| compound | case | method | remark | ligand-uptake reaction energy [eV] |
|---|---|---|---|---|
| (01-12) face of α-AlF3 after addition of one AlF3 formula unit | reaction Al(dmae)* + F* + Hdmae(g) → Al(dmae)2* + HF(g) (dmae = 2-dimethylaminoethoxide) at the added Al atom (originally bonded to 5 F), surface unit cell of 1.92 nm² | HSE06-D3(BJ)//r²SCAN+rVV10 | not checked against measurements | -0.51 |